Calculated properties

Within r2SCAN+rVV10, the band of the rock of CH3 bonded to N (mixed with the antisymmetric deformation of CH3 bonded to N; the highest in wavenumber of 3 such; 3 modes per cell) at the reacting site after the step S-H* + Hf(NMe2)4 → S-Hf(NMe2)3* + HNMe2 on (2×1)-reconstructed Ge(100) surface with each dimer capped by one SH and one H and all SH on the same side of the row (computational cell 1.3 nm² in area) (remark: not checked against measurements; the product may have lower forms) is found to have an infrared intensity (per cell, field normal to the surface) of 15 km/mol.

Within rev-vdW-DF2, the band of the scissor of SiH2 bonded to C and Si (one mode per cell) at the reacting site after the step SiH3CH3(g) → SiH2CH3* + H* (at the two atoms of one dimer (bare Si and bare Si)) on clean Si(001)-2×1 (2.4 nm² cell) (remark: not checked against measurements; the product may have lower forms) is found to have an infrared intensity (per cell, field normal to the surface) of 0.3 km/mol.